First-principles data

[DFT-r2SCAN] N-vacancy–2F complex near the interface of a Si3N4 overlayer on the polar GaN faces, amorphous Si3N4 on GaN(000-1) (N face), interface no. 2, 1.4 Å from the interface into the Si3N4 (remark: one site in one model; not checked against measurements): binding energy (positive if bound) relative to 2 separate atoms of interstitial F 4.7 Å into the amorphous Si3N4 (Fermi level at the VBM of GaN) = 5.76 eV, binding energy (positive if bound) relative to 2 separate atoms of interstitial F 4.7 Å into the amorphous Si3N4 (Fermi level at mid-gap of GaN) = 3.28 eV, binding energy (positive if bound) relative to 2 separate atoms of interstitial F 4.7 Å into the amorphous Si3N4 (Fermi level at the CBM of GaN) = 1.82 eV